Simulation summary

Within r2SCAN+rVV10, a Ti$_{5}$Se$_{4}$ (110)/GeS (100) junction is found to have a shortest distance across of 2.54 Å and an interface dipole of -0.32 eV.

Within r2SCAN+rVV10 with HSE06 band edges, cubic GeTe (100) on top of NaBr (100) is found to have a valence offset (film less substrate) of 3.03 eV and a conduction offset (film less substrate) of -2.03 eV.

Within DFT-r2SCAN, the NiAs$_{2}$/InGaP$_{2}$ (110) metal-semiconductor junction is found to have an interface energy of 0.84 J/m².

Within DFT-HSE06, boron impurity on the Si site at the 4H-SiC(0001)/Ti$_{3}$SiC$_{2}$(0001) interface (3.05×10¹⁴ per cm²) (remark: a lone dopant may differ; an idealized interface; the same calculation in r2SCAN failed its lab check on Si and Ge) is found to have a shift of the electron barrier (doped less clean) of -0.08 eV.

Within r2SCAN+rVV10, a tetragonal YSi$_{2}$ (001)/LaSF (001) junction (remark: this method failed a lab check: work of separation) is found to have a work of separation of 0.97 J/m².

Re$_{3}$La/a-Al$_{2}$O$_{3}$ was studied in DFT-r2SCAN (remark: a learned potential made the glass; this method failed a lab check: effective work function on HfO₂), where its effective work function equals 3.471 eV.

Within r2SCAN+rVV10, Sc (0001) on CaO (110) (remark: this method failed a lab check: a work of adhesion's change between two substrates) is found to have a work of separation of 1.88 J/m², a work of adhesion (at most twice the metal's surface energy) of 1.88 J/m² and a contact angle of 75 degrees.

hexagonal GaN (11-20) on top of Cu$_{3}$TaSe$_{4}$ (110) was studied in r2SCAN+rVV10 with HSE06 band edges, where its valence offset (film less substrate) equals -0.88 eV and its conduction offset (film less substrate) equals -0.07 eV.

HfZn2 on AlGaN2(000-1) was studied in r2SCAN with HSE06 band edges (remark: this method failed its lab check), where its electron barrier equals 1.21 eV and its hole barrier equals 2.97 eV.

Within r2SCAN+rVV10, a Ca$_{2}$Si (100)/WSe$_{2}$ (0001) junction is found to have a work of separation of 0.58 J/m², a shortest distance across of 2.94 Å and an interface dipole of -1.49 eV.

Within r2SCAN+rVV10, an Ag$_{2}$BaGeS$_{4}$ (001)/cubic GeTe (100) junction is found to have a work of separation of 0.35 J/m², a shortest distance across of 3.00 Å and an interface dipole of 0.28 eV.

Within a dielectric-dependent hybrid + SOC, the SrZrO$_{3}$/PbZr$_{0.25}$Hf$_{0.75}$O$_{3}$ heterojunction, coherently strained to (001)-oriented PbZr$_{0.25}$Hf$_{0.75}$O$_{3}$ is found to have a hole barrier from the first layer into the second of -1.272 eV, a calculated first layer's gap of 5.923 eV and a calculated second layer's gap of 3.499 eV.

Within r2SCAN+rVV10, P63mc ZnO(10-10) on P63mc BeO(0001)A is found to have a work of separation of 1.52 J/m², a shortest distance across of 1.63 Å and an interface dipole of 0.74 eV.

Within HSE06 + SOC, the In$_{0.75}$Al$_{0.25}$P/In$_{0.25}$Al$_{0.75}$As heterojunction, coherently strained to (001)-oriented In$_{0.75}$Al$_{0.25}$P is found to have an electron barrier from the first layer into the second of 0.170 eV, a hole barrier from the first layer into the second of -0.218 eV, a calculated first layer's gap of 1.963 eV and a calculated second layer's gap of 1.916 eV.

the Sc$_{3}$Si$_{5}$/Si (111) metal-semiconductor junction, with S segregation was studied in r2SCAN with HSE06 band edges (remark: this method failed its lab check), where its electron barrier equals 0.22 eV and its hole barrier equals 0.90 eV.

the ZrSi$_{2}$/Si (001) metal-semiconductor junction, with P segregation was studied in DFT-r2SCAN, where its interface energy equals 0.84 J/m².